Computed values

At the r2SCAN+rVV10 level, Sb-site Cu in orthorhombic Sb<sub>2</sub>Se<sub>3</sub> (4c site, 5-fold coordinated by selenium, average site–Se distance 2.84 Å) (remark: the spin is unsure; this charge state isn't settled) shows a Cu local moment for q = -1 (PAW sphere) of 0.30 μ_B.